* tetragonal InGaP2(100) [zincblende (110)] deposited on tetragonal AlInAs2(112) [zincblende (110)], coincidence cell 3: r²SCAN+rVV10 work of separation 1.76 J/m², shortest distance across 2.38 Å, interface dipole 0.25 eV
* trigonal Ta2C(0001) deposited on tetragonal Ba2CaWO6(101): r²SCAN+rVV10 (remark: this method failed a lab check: work of separation) work of separation 1.24 J/m²
* tetragonal HfSiS(001) deposited on monoclinic Al2O3(100): r²SCAN+rVV10 (remark: this method failed a lab check: work of separation) work of separation 0.33 J/m²
* orthorhombic PdSe2(001) deposited on orthorhombic LaOS(201): r²SCAN+rVV10 work of separation 0.43 J/m², shortest distance across 2.68 Å, interface dipole 0.42 eV
* Pt(001)/MgO(001) stack: r²SCAN+rVV10 (remark: this method failed a lab check: a work of adhesion's change between two substrates) work of separation 1.08 J/m², work of adhesion (at most twice the metal's surface energy) 1.08 J/m², contact angle 125 degrees [experiment: Pt on MgO: work of adhesion = 1.51 J/m² ((100) face, solid metal particles, ultrahigh vacuum, GISAXS particle shape)]
* cubic Ti2C(111) deposited on hexagonal perovskite Ba5Nb4O15(0001): r²SCAN+rVV10 (remark: this method failed a lab check: work of separation) work of separation 2.15 J/m²
* chalcopyrite AgAlTe2(110) deposited on tetragonal GeO2(100): r²SCAN+rVV10 work of separation 0.59 J/m², shortest distance across 1.82 Å, interface dipole -0.89 eV
* trigonal Se(10-10) deposited on rhombohedral InF3(0001): r²SCAN+rVV10 work of separation 0.25 J/m², shortest distance across 2.91 Å, interface dipole -0.42 eV